1. cubic Ni3PdIn8 in Pm-3m: r²SCAN mean atomic volume 20.1 Å^3/atom
2. hexagonal HfWCS in P-6m2: HSE (remark: doubtful: it includes the strain energy of another functional's geometry) ΔEf -0.68 eV per atom
3. trigonal La3Tl2Zn in P-3m1: PET-OMat-S (machine-learned potential) speed of sound (shear waves, polycrystal) 1.201 km/s, θD^el 129.3 K
4. rhombohedral K3Cu3P2 in R-3m: HSE (remark: without LO-TO splitting) top zone-centre optical mode 363 1/cm
5. trigonal RbNaTeCl6 in P312, lattice parameters set to RbNaTeBr6 values: DD-RSH-CAM calculated energy band gap 5.69 eV
6. trigonal TiNbSnC in P-3m1: SCAN+rVV10 mean atomic volume 15.2 Å^3/atom
7. Rb3TlCl4 in I4/mmm, -1.5% biaxial strain in the (100) plane: rev-vdW-DF2 mean atomic volume 34.4 Å^3/atom
8. monoclinic HfSn2S5Se in Cm, -4.5% [001] uniaxial strain: PET-MAD-S 1.6+D3(BJ) (machine-learned potential) (remark: without LO-TO splitting) top zone-centre optical mode 341 1/cm